Q: What does DFT (PBEsol) give for In4Al7GeP12 (P1) (far pair) (remark: doubtful: the reference from which the result counts may be unsound)?
A: The E_int of the pair (< 0 for attraction) is -0.154 eV.

Task: estimate the DFT (PBEsol) result for neutral Ga on the P site (next to 2 B) in orthorhombic InGaBP₃ (Imm2, #44) (pure-element reservoirs, 30-atom supercell).
Answer: formation energy E_f 0.57 eV